Simulation summary

Cu_Zr in monoclinic ZrO2 (charge +1, spin 1, about C1 symmetry, nucleus: O with 1 Cu at 1.80 Å and 2 Zr at 2.10 to 2.23 Å, 2.6 Å from the atom with the most spin) was studied in r2SCAN on HSE06 geometries (remark: a lower, rearranged state exists; in a test radical the isotropic part was over 25% off the all-electron value), where its a_iso(¹⁷O) equals -3.58 MHz and its anisotropic ¹⁷O hyperfine coupling constant b (A∥ = a + 2b) equals -4.75 MHz.
an extra Mo atom in amorphous hydrogenated SiC (SiC:H) containing 42% H (E_F at midgap) was studied in r2SCAN+rVV10 on r2SCAN geometries (remark: not checked against measurements; the glass is a bond-switching model; no lower charge was tried), where its most stable charge state equals 0.00 e.
Within DFT (PBEsol), polar orthorhombic (Pca21) HfO2 with Ba on 3.12% of the cation sites and compensating vacancies on 1.56% of the O sites ((111) film, -2% biaxial strain, Hf31BaO63 SQS cell, single domain, axis 1 = long axis, axis 3 ∥ P (fluorite reference)) (remark: not checked against measurements) is found to have a d33,f (clamped film, out-of-plane) of -3.33 pm/V.
An O atom (bonded to 2 Si at 1.62 to 1.64 Å with an angle of 144°; 3.5 Å from the defect's centre; 2.8 Å into the Si from the interface) at a regular Si-Si bond with added H (charge 0; spin moment 1 μB; 1.8 Å into the Si from the interface) in a stack of Si(001)–SiO2 interface model 2 was studied in PBEsol ΔSCF on HSE06 geometries (remark: atoms' shifts narrowly missed their lab check; one small model of the interface; the mean of any spin-split line; atoms move off their sites; the passivant doesn't stay bonded at the defect; the named bond stays whole, and another breaks), where its O 1s core-level shift relative to the same atom in the defect-free structure equals -0.10 eV.
Within harmonic transition-state theory on RPBE//rev-vdW-DF2, the reaction TiNF2* → TiNF* + F* on N/Ti-terminated TiN(100) is found to have a log10 k_f(200 °C) in s⁻¹ of -8.4, a log10 k_f(300 °C) in s⁻¹ of -4.7, a log10 k_f(400 °C) in s⁻¹ of -2.0 and a log10 of the reverse reaction rate per site in s⁻¹ at unit coverages and 300 °C of 3.9.
the gas-phase dissociation WOCl4(NCMe)⁺ → WCl4(NCMe) + O⁺ (NCMe: acetonitrile) was studied in ωB97M-V//ωB97X-D3(BJ) (remark: not checked against measurements), where its dissociation energy at 0 K equals 9.76 eV.
the Si + Nb system (two neutral atoms in free space) (lowest potential curve found, separated-atom asymptote set to zero) was studied in scalar-relativistic ωB97M-V (remark: not checked against measurements), where its interaction energy at a separation of 0.2 Å equals 10558.3 eV, its interaction energy at a separation of 0.25 Å equals 6474.4 eV, its interaction energy at a separation of 0.3 Å equals 4222.6 eV, its interaction energy at a separation of 0.35 Å equals 2913.5 eV, its interaction energy at a separation of 0.4 Å equals 2100.3 eV and its interaction energy at a separation of 0.45 Å equals 1535.2 eV.
Within DFT (PBEsol), F at the asymmetric 60° grain boundary (-9 3 4)/(-5 -1 20) in C11b MoSi2 (lowest arrangement found, 3.32 solute atoms per nm²) (remark: not checked against measurements; the solute changed the boundary's structure; a lower structure may exist) is found to have an average ΔE_seg per solute relative to the lowest-energy bulk site in MoSi2 (negative values favor segregation) of -4.48 eV.